DFT results

According to r2SCAN, N4 Yb4 Zr1 in #12 (anion: N) has a reaction energy for hydrolysis to NH₃ of -4.02 eV per H₂O.
At the r2SCAN level, N3 Na1 Zr2 in #194 (anion: N) shows a reaction energy for hydrolysis to NH₃ of -1.48 eV per H₂O.